Task: estimate the HSE06 hybrid DFT result for a Zn atom (bonded to 4 O at 2.02 to 2.13 Å; 3.7 Å from the defect's centre; 1.9 Å into the amorphous InGaZnO4 from the interface) at C on O's site with added H (charge +4; spin moment 1 μB; 0.4 Å into the amorphous InGaZnO4 from the interface) in a stack of amorphous Al2O3 film on amorphous InGaZnO4 (remark: one small model of the interface; includes a wider rearrangement of the stack; atoms move off their sites; a lower structure may be missing).
Answer: intrinsic-atomic-orbital (IAO) charge of Zn (ground state) 1.47 e